Calculations on the transition state of the gas-phase abstraction Cu(iPr-amd) + H → Cu(CH3CH(CH2)NC(CH3)NCH(CH3)CH3) + H2 (doublet path; iPr-amd: N,N'-diisopropylacetamidinate) with ωB97X-D3(BJ) yield a C···H separation in the bond undergoing cleavage of 1.65 Å, a MBO(C–H) for the breaking bond of 0.28, a d(H–H) of the forming bond of 1.09 Å and a Mayer bond order of the nascent H–H bond of 0.32. With ωB97X-D3(BJ), we obtain for the gas-phase abstraction TS for Ga(CH3)3 + H → Ga(CH2)(CH3)2 + H2 (doublet PES) a C···H separation in the bond undergoing cleavage of 1.35 Å, a MBO(C–H) for the breaking bond of 0.48, a d(H–H) of the forming bond of 0.95 Å and a Mayer bond order of the nascent H–H bond of 0.48. Calculations on gaseous CHClBrI⁺ (doublet, rearranged, cation of: bromochloroiodomethane) with ωB97X-D3(BJ) yield a C–H distance of 1.085 Å, a C–Cl distance of 1.701 Å, a C–Br distance of 1.932 Å and a C–I distance of 2.134 Å. Calculations on the gas-phase abstraction TS for Al(CH3)2Cl + Cl → Al(CH2)(CH3)Cl + HCl (doublet PES) with ωB97X-D3(BJ) yield a C···H separation in the bond undergoing cleavage of 1.71 Å, a MBO(C–H) for the breaking bond of 0.22, a length of the forming Cl–H bond of 1.38 Å and a forming-bond Cl-H Mayer BO of 0.72.